Simulation summary

Task: estimate the PET-OMat-S+D3(BJ) (machine-learned potential) result for AlInGa₂As₃Sb [Amm2].
Answer: polycrystalline P-wave velocity 4.402 km/s, speed of sound (shear waves, polycrystal) 2.459 km/s and Debye temperature from elastic constants 276.1 K